According to r2SCAN, a (001) slab of AuGeP [C2] (Ge termination above Au) has a work function of 4.27 eV. According to r2SCAN, the (0001) surface of ScZr2N3 [P-3m1] (ending in N over Zr, N and Zr) has a work function of 6.10 eV. According to r2SCAN, a (11-20) slab of FeGa2Hf6 [P-62m] (2 Hf termination above FeGa2) has a work function of 3.51 eV. According to r2SCAN, a (100) slab of Cr5P3U [P2_1/m] (Cr termination above P and Cr) has a work function of 4.20 eV. At the r2SCAN level, a (010) slab of orthorhombic CaO3V (O termination above V) shows a work function of 4.42 eV. According to r2SCAN, a (10-10) slab of AsPdSr [P6_3/mmc] (As (out of PdAs) termination above Pd (out of PdAs) and 2 Sr) has a work function of 4.74 eV. At the r2SCAN level, the (100) surface of BaZn2Sn2 [P4/nmm] (ending in BaZn2Sn2 over BaZn2Sn2) shows a work function of 3.54 eV. According to r2SCAN, the (001) surface of LaNiSb2 [P4/nmm] (ending in 2 Sb over La) has a work function of 5.37 eV. According to r2SCAN, a (100) slab of N5Zr8 [P-4m2] (Zr4N3 termination above Zr4N2) has a work function of 2.83 eV. At the r2SCAN level, a (10-11) slab of Fe6Ge4Sc [R-3m] (half a plane of Sc termination above FeGe) shows a work function of 3.87 eV. At the r2SCAN level, a (110) slab of CrB-type SiSr (Sr termination above Si) shows a work function of 2.33 eV. According to r2SCAN, a (0001) slab of PRuSc [P-62m] (Ru3P2 termination above Sc3P) has a work function of 5.08 eV. At the r2SCAN level, a (001) slab of La5O7S6V3 [Pmmn] (S termination above 2 La) shows a work function of 3.97 eV. At the r2SCAN level, a (10-1) slab of Ni4P4Ti3 [Pm] (half a plane of P termination above TiP) shows a work function of 4.55 eV. According to r2SCAN, a (011) slab of Hf2In3Ir2Ti [Amm2] (half a plane of HfIn termination above In) has a work function of 4.27 eV. At the r2SCAN level, a (110) slab of koutekite (As2Cu5) (Cu termination above As) shows a work function of 4.79 eV. According to r2SCAN, the (100) surface of La2Au [Pnma] (ending in half a plane of La over La) has a work function of 2.52 eV. According to r2SCAN, a (0001) slab of CSeY2 [R-3m] (half a plane of Se termination above Y) has a work function of 5.39 eV. At the r2SCAN level, a (101) slab of PdTa [P4/nmm] (Ta termination above Pd) shows a work function of 3.80 eV. At the r2SCAN level, the (001) surface of Ca2Al3Si4 [Cmc21] (ending in half a plane of Ca over Al) shows a work function of 3.47 eV. At the r2SCAN level, a (10-11) slab of B6CaNi12 [R-3m] (Ca termination above 2 Ni) shows a work function of 3.26 eV. At the r2SCAN level, a (111) slab of EuInPt4 [F-43m] (half a plane of In termination above 3 Pt) shows a work function of 4.67 eV. According to r²SCAN+rVV10, a (11-1) slab of CdPSbSn [Cc] (half a plane of Sb termination above Sn, Sb and Sn) has a work function of 4.27 eV. According to r2SCAN, the (0001) surface of YbNi5 [P6/mmm] (ending in 3 Ni over YbNi2) has a work function of 4.68 eV.